Within r2SCAN+rVV10, the zinc gallium selenide ZnGaSe2 [Pm, no. 6] is found to have a formation enthalpy of -0.70 eV/atom. Within DFT (r2SCAN), GeIr2O6 [P4222] (no spin) is found to have a formation enthalpy of -0.99 eV/atom. AlHfBO5 [C2/m] was studied in DFT (r2SCAN), where its formation enthalpy equals -3.21 eV/atom. Hg2Ag2GeO5 [C2, no. 5] was studied in r2SCAN+rVV10, where its formation enthalpy equals -0.78 eV/atom. Within r2SCAN+rVV10, the bismuth palladium hafnium selenide Bi2PdHfSe6 [P4/mmm, no. 123] is found to have a formation enthalpy of -0.43 eV/atom. ZnAgCoMoVSi [P4/nmm, no. 129] was studied in DFT (r2SCAN), where its formation enthalpy equals -0.08 eV/atom. Within DFT (r2SCAN), the rubidium beryllium antimonide RbBeSb [P4/nmm, no. 129] is found to have a formation enthalpy of -0.23 eV/atom. Within r2SCAN+rVV10, AgCu2AsS4 [Pmn21] is found to have a formation enthalpy of -0.24 eV/atom. Within r2SCAN+rVV10, SnNbO3 [P-1] is found to have a formation enthalpy of -2.32 eV/atom. the silver platinum selenide Ag4PtSe3 [C2/c, no. 15] was studied in r2SCAN+rVV10, where its formation enthalpy equals -0.17 eV/atom. Sc3NbN4 [P3m1] was studied in DFT (r2SCAN), where its formation enthalpy equals -1.98 eV/atom. Ag2ZnRuO4 [P-1] was studied in DFT (r2SCAN), where its formation enthalpy equals -0.90 eV/atom. the niobium nickel phosphide NbNi3P3 [Pmmn, no. 59] was studied in r2SCAN+rVV10, where its formation enthalpy equals -0.58 eV/atom. Zn4As2Se [R3m, no. 160] was studied in r2SCAN+rVV10, where its formation enthalpy equals -0.34 eV/atom. Within r2SCAN+rVV10, NiAgZnBi2 [Cm] is found to have a formation enthalpy of -0.02 eV/atom. Within DFT (r2SCAN), the barium nickel telluride BaNiTe2 [Cmcm, no. 63] is found to have a formation enthalpy of -0.97 eV/atom. Within DFT (r2SCAN), Ge3WN4 [P-1, no. 2] is found to have a formation enthalpy of -0.24 eV/atom. La2Th3 intermetallic [I4/mmm, no. 139] was studied in r2SCAN+rVV10, where its formation enthalpy equals 0.01 eV/atom. MgCoS2 [P21/m] was studied in r2SCAN+rVV10, where its formation enthalpy equals -1.01 eV/atom. Within r2SCAN+U, the gadolinium manganese oxide Gd2Mn2O7 [Imma, no. 74] is found to have a formation enthalpy of -2.78 eV/atom. the iron silver germanide Fe2AgGe [P-3, no. 147] was studied in DFT (r2SCAN), where its formation enthalpy equals 0.00 eV/atom. Within DFT (r2SCAN), BaMgTiTe4 [I-4] is found to have a formation enthalpy of -1.14 eV/atom. Within DFT (r2SCAN), TaTi15N16S8 [P3m1, no. 156] is found to have a formation enthalpy of -1.60 eV/atom. Within r2SCAN+rVV10, Sn3SbAs [R3m, no. 160] is found to have a formation enthalpy of -0.01 eV/atom. WO7N2 [P21, no. 4] was studied in r2SCAN+rVV10, where its formation enthalpy equals -1.04 eV/atom. Within DFT (r2SCAN), LaTiAg6 intermetallic [Pm, no. 6] is found to have a formation enthalpy of -0.12 eV/atom. Within r2SCAN+rVV10, the tungsten molybdenum nitride WMo2N6 [Cmcm, no. 63] is found to have a formation enthalpy of -0.47 eV/atom. the lanthanum niobium oxide La2NbO4 [Cm, no. 8] was studied in DFT (r2SCAN), where its formation enthalpy equals -3.21 eV/atom. Within DFT (r2SCAN), the barium vanadium selenide Ba2V2Se5 [Pbam, no. 55] is found to have a formation enthalpy of -1.55 eV/atom. Within DFT (r2SCAN), Mo2FeRu2Si [P-6m2] is found to have a formation enthalpy of 0.06 eV/atom. CuMgO2 [I41/amd] was studied in r2SCAN+U, where its formation enthalpy equals -1.90 eV/atom. Within DFT (r2SCAN), SrMo2O7 [Ama2] is found to have a formation enthalpy of -2.43 eV/atom.